Simulation summary

[PBEsol] Ba2Ir2Zn [Immm]: formation energy from the elements = -0.17 eV per atom
[PBEsol] In3AlBi4 [P-4m2]: bulk modulus = 37 GPa
[RPA@r²SCAN] TiWNbC3 [P3m1, trigonal]: formation energy from the elements = -0.51 eV per atom
[SevenNet-0 (machine-learned potential)] Ba2CrTaSO5 [I4mm, tetragonal] (remark: not the ground state): mean atomic volume = 15.2 Å3/atom
[PBEsol] Be2AuGaSe4 [I-42m]: formation energy from the elements = -0.50 eV per atom
[PBEsol] MgPd2O3 [Immm, orthorhombic]: polycrystalline transverse sound velocity = 1.883 km/s, elastic Debye temperature θD = 290.3 K
[r2SCAN] V2Fe [P-3m1, trigonal], at the lattice parameters of V2Ru (remark: without LO-TO splitting): maximum zone-center phonon frequency (no LO-TO splitting) = 272 cm-1
[PET-OMat-S (machine-learned potential)] Fe5Al4Si [P4/mmm, tetragonal], biaxially strained by -1.5% in the (110) plane: elastic strain energy = 6.149 meV atom⁻¹, average of the two in-plane principal stresses (tension taken as positive) = -5.918 GPa
[HSE06] LaNaOTe [P4/nmm, tetragonal] (remark: without LO-TO splitting): maximum zone-center phonon frequency (no LO-TO splitting) = 432 cm-1
[PET-OMat-S (machine-learned potential)] ordered Zn0.25Cd0.5Hg0.25S [P-42m, tetragonal] (remark: without LO-TO splitting): maximum zone-center phonon frequency (no LO-TO splitting) = 280 cm-1
[PET-OMAD-S (machine-learned potential)] SrMgIn2Al [I-4m2]: bulk modulus = 41 GPa
[GAM] NaIn3P2Te2 [P-4m2, tetragonal]: mean atomic volume = 32.8 Å3/atom